r²SCAN run on MnP-type PdGe (Pnma), (001) surface finished: work function = 4.62 eV